{"compound": "full-Heusler Fe2ZrSi (311)", "system": "no spin", "method": "r²SCAN", "surface energy [J m⁻²]": 2.69}
{"compound": "NiPtAl2 (111)", "space_group": "Fm-3m", "system": "no spin", "method": "r²SCAN", "surface energy [J m⁻²]": 1.56}